Calculated properties

When Fe on Mg's site in MgO in Fm-3m (charge 0, spin 2, about C2h symmetry, nucleus: Mg with 6 O at 2.06 to 2.11 Å, 4.21 Å from the atom with the most spin, mean of 4 alike) is calculated with r2SCAN on HSE06 geometries, the quadrupole coupling eQVzz/h of ²⁵Mg is -1.29 MHz and the net spin on the atom (in its Voronoi cell) is 0.004 electrons.